{"formula": "borophosphosilicate glass with a 3:2:14 molar ratio of boron to phosphorus to silicon (model composition Si28B6P4O75)", "case": "reaction P-O + H2S → P-SH + H-O of one molecule with one P-O bond, product of attack on P bonded to 4 O at one representative 1.56 Å bond, leaving O bonded to 1 P and 1 Si, 134° bond angle at that O", "xc": "r2SCAN+rVV10", "remark": "the glass is a bond-switching model", "Bader charge of the attacked P [e]": 3.31, "Bader charge of the leaving O [e]": -1.48, "Bader charge of the molecule's S [e]": -0.41, "Bader charge of the transferred H [e]": 0.66}
{"formula": "Si32P4O74 model of phosphosilicate glass with one phosphorus atom per eight silicon atoms", "case": "reaction P=O + HCl → P(Cl)-OH of one molecule with one P=O bond, at one 1.45 Å bond picked for a low transition state and for a low product, with the attacked P bonded to 4 O, and the double bond's O to 1 P, before the molecule comes", "xc": "r2SCAN+rVV10", "remark": "the glass is a bond-switching model", "Bader charge of the attacked P [e]": 3.76, "Bader charge of the double bond's O [e]": -1.44}